Q: What does r²SCAN+rVV10 give for CsNaIn2I8 (P-3)?
A: The I 5p-band center vs. VBM (occupied states) is -1.13 eV.

Q: What does r²SCAN+rVV10 give for Tl3RuBr7 (P1)?
A: The Br 4p-band center vs. VBM (occupied states) is -2.30 eV.

Q: What does r²SCAN give for Tl2CuMnS4 (Fddd)?
A: The Mn 3d-band center vs. VBM (occupied states) is -3.18 eV, the S 3p orbital occupancy per atom is 4.6 and the S 3p-band center vs. VBM (occupied states) is -3.04 eV.

Task: estimate the r²SCAN+rVV10 result for Cs2ThSe3 (C2/m).
Answer: Se 4p-band center vs. VBM (occupied states) -1.09 eV

Task: estimate the r²SCAN result for AgGa5Se4S4 (P-42m).
Answer: Se 4p-band center vs. VBM (occupied states) -2.93 eV, S 3p orbital occupancy per atom 4.5 and S 3p-band center vs. VBM (occupied states) -4.06 eV

Task: estimate the r²SCAN result for Cu2HfTeSe2 (C2/m).
Answer: Te 5p-band center vs. VBM (occupied states) -2.83 eV, Se 4p orbital occupancy per atom 4.7 and Se 4p-band center vs. VBM (occupied states) -3.69 eV

Task: estimate the r²SCAN+rVV10 result for KMgInBr6 (P-31c).
Answer: Br 4p-band center vs. VBM (occupied states) -1.13 eV

Q: What does r²SCAN+rVV10 give for Cs2SiTe2Se (C2/m)?
A: The Te 5p-band center vs. VBM (occupied states) is -1.01 eV, the Se 4p orbital occupancy per atom is 4.6 and the Se 4p-band center vs. VBM (occupied states) is -2.69 eV.

Task: estimate the r²SCAN+rVV10 result for GdTa6Cl18 (R-3).
Answer: Cl 3p-band center vs. VBM (occupied states) -4.68 eV

Q: What does r²SCAN+rVV10 give for HgGa2Br8 (C2/m)?
A: The Br 4p-band center vs. VBM (occupied states) is -1.47 eV.

Q: What does r²SCAN+rVV10 give for Cs2Li2NpTe4 (C2/m)?
A: The Te 5s-band center vs. VBM (occupied states) is -9.79 eV, the Te 5p orbital occupancy per atom is 4.8 and the Te 5p-band center vs. VBM (occupied states) is -1.23 eV.

Task: estimate the r²SCAN result for Rb2Pd3US6 (Fmmm).
Answer: U 5f-band center vs. VBM (occupied states) -0.93 eV, S 3p orbital occupancy per atom 4.6 and S 3p-band center vs. VBM (occupied states) -3.29 eV